Computed values

According to RPBE on rescaled r²SCAN geometries, a free-standing 0.97 nm diameter [2-1-10] nanowire of Re [P63/mmc] (14 atoms per repeat) (remark: not checked against measurements) has an energy ΔE above the bulk crystalline phase (T = 0 K) of 1.160 eV/atom and an excess energy per unit nominal surface area at 0 K of 3.03 J m-2.

At the PBEsol on rescaled r²SCAN geometries level, a free-standing 0.52 nm thick (010) film of PdSi [Pnma] (3 atomic layers) (remark: not checked against measurements) shows an energy ΔE above the bulk crystalline phase (T = 0 K) of 0.540 eV/atom and an excess energy per unit nominal surface area at 0 K of 1.53 J m-2.

At the RPBE on rescaled r²SCAN geometries level, an isolated [110] nanowire with a diameter of 0.79 nm, made of Al3Hf [I4/mmm] (D0₂₂ structure, 16 atoms per repeat, Al12Hf4) (remark: not checked against measurements; run without spin, though it may be magnetic) shows an energy ΔE above the bulk crystalline phase (T = 0 K) of 0.853 eV/atom and an excess energy per unit nominal surface area at 0 K of 1.55 J m-2.

According to PBEsol on rescaled r²SCAN geometries, a freestanding (001) thin film (t = 0.39 nm) of NW2 [I4_1/amd] (6-atomic-layer slab, W-terminated on both sides, unrelaxed spacing of 0.14 Å to the subsurface N layer) (remark: not checked against measurements) has an energy ΔE above the bulk crystalline phase (T = 0 K) of 0.780 eV/atom and an excess energy per unit nominal surface area at 0 K of 2.05 J m-2.

At the DFT-r2SCAN level, a freestanding (100) thin film (t = 0.7 nm) of Ru2Si [Pnma] (16-atomic-layer slab, Ru-terminated on both sides, unrelaxed spacing of 0.18 Å to the subsurface Si layer) (remark: not checked against measurements; magnetic here, unlike the bulk, perhaps spuriously) shows an energy ΔE above the bulk crystal at T = 0 K with diamond-phase Si as the reservoir for atoms in excess of stoichiometry of 0.465 eV/atom and an excess energy per unit nominal surface area at 0 K with diamond-structure silicon as the reference for surplus atoms of 2.01 J m-2.

According to PBEsol on rescaled r²SCAN geometries, a free-standing 0.91 nm thick (112) film of Al3Ti [I4/mmm] (D022 structure, 4 atomic layers) (remark: not checked against measurements) has an energy ΔE above the bulk crystalline phase (T = 0 K) of 0.355 eV/atom and an excess energy per unit nominal surface area at 0 K of 1.67 J m-2.

At the DFT-r2SCAN level, an isolated [110] nanowire with a diameter of 1.46 nm, made of Al2Pt [Fm-3m] (41 atoms per unit cell, composition Al27Pt14) (remark: not checked against measurements) shows a per-atom excess energy E_exc vs. bulk (0 K, extra atoms vs. Pt metal) of 0.420 eV/atom and a 0 K surface excess energy per nominal area with a metallic Pt reservoir for off-stoichiometric atoms of 1.44 J m-2.

According to RPBE on rescaled r²SCAN geometries, a free-standing 1.06 nm thick (01-12) film of Pt2Al3 [P-3m1] (15 atomic layers) (remark: not checked against measurements) has an energy ΔE above the bulk crystalline phase (T = 0 K) of 0.261 eV/atom and an excess energy per unit nominal surface area at 0 K of 1.35 J m-2.

According to DFT-r2SCAN, a freestanding (0001) thin film (t = 0.22 nm) of Si2Ta [P6_222] (number of atomic layers N = 1) (remark: not checked against measurements; the relaxation wasn't fully converged; magnetic here, unlike the bulk, perhaps spuriously; the density wasn't fully converged) has an energy ΔE above the bulk crystalline phase (T = 0 K) of 2.117 eV/atom and an excess energy per unit nominal surface area at 0 K of 2.57 J m-2.

According to PBEsol on rescaled r²SCAN geometries, a freestanding (10-11) thin film (t = 0.67 nm) of Ti [P6_3/mmc] (6-atomic-layer slab, Ti-terminated on both sides with an unrelaxed first interlayer spacing of 0.37 Å) (remark: not checked against measurements) has an energy ΔE above the bulk crystalline phase (T = 0 K) of 0.674 eV/atom and an excess energy per unit nominal surface area at 0 K of 2.14 J m-2.

According to DFT-r2SCAN, a free-standing 0.47 nm diameter [100] nanowire of Ni2Si [Pnma] (8 atoms per repeat, as Ni5Si3) (remark: not checked against measurements; magnetic here, unlike the bulk, perhaps spuriously) has an energy ΔE above the bulk crystal at T = 0 K with diamond-phase Si as the reservoir for atoms in excess of stoichiometry of 1.293 eV/atom and an excess energy per unit nominal surface area at 0 K with diamond-structure silicon as the reference for surplus atoms of 2.28 J m-2.

According to DFT-r2SCAN, an isolated [2-1-10] nanowire with a diameter of 1.08 nm, made of NbSi2 [P6_222] (30 atoms per unit cell, composition Nb10Si20) (remark: not checked against measurements; partly reconstructed from the ideal cut; magnetic here, unlike the bulk, perhaps spuriously) has an energy ΔE above the bulk crystalline phase (T = 0 K) of 0.774 eV/atom and an excess energy per unit nominal surface area at 0 K of 2.28 J m-2.

At the DFT-r2SCAN level, a freestanding (001) thin film (t = 3.08 nm) of Pt2Si [I4/mmm] (21-layer slab, Si-terminated on both sides) (remark: not checked against measurements) shows an energy ΔE above the bulk crystal at T = 0 K with diamond-phase Si as the reservoir for atoms in excess of stoichiometry of 0.068 eV/atom and an excess energy per unit nominal surface area at 0 K with diamond-structure silicon as the reference for surplus atoms of 1.08 J m-2.

At the PBEsol on rescaled r²SCAN geometries level, a freestanding (111) thin film (t = 3.01 nm) of AlTi [P4/mmm] (orientation relative to the four-atom cell axes, thickness of 13 atomic planes) (remark: not checked against measurements) shows an energy ΔE above the bulk crystalline phase (T = 0 K) of 0.125 eV/atom and an excess energy per unit nominal surface area at 0 K of 1.89 J m-2.

According to PBEsol on rescaled r²SCAN geometries, a freestanding (100) thin film (t = 1.03 nm) of OsSi [Pm-3m] (7-layer slab, Si-terminated on both sides) (remark: not checked against measurements) has an energy ΔE above the bulk crystal at T = 0 K with diamond-phase Si as the reservoir for atoms in excess of stoichiometry of 0.342 eV/atom and an excess energy per unit nominal surface area at 0 K with diamond-structure silicon as the reference for surplus atoms of 2.22 J m-2.

At the RPBE on rescaled r²SCAN geometries level, a freestanding (001) thin film (t = 1.1 nm) of Si2Zr [Cmcm] (number of atomic layers N = 6) (remark: not checked against measurements) shows an energy ΔE above the bulk crystalline phase (T = 0 K) of 0.256 eV/atom and an excess energy per unit nominal surface area at 0 K of 1.33 J m-2.

At the DFT-r2SCAN level, a free-standing 1.18 nm thick (110) film of HfSi2 [Cmcm] (20 atomic layers, both faces Si-terminated and cut 0.38 Å above the next Si layer) (remark: not checked against measurements) shows an energy ΔE above the bulk crystal at T = 0 K with diamond-phase Si as the reservoir for atoms in excess of stoichiometry of 0.289 eV/atom and an excess energy per unit nominal surface area at 0 K with diamond-structure silicon as the reference for surplus atoms of 1.69 J m-2.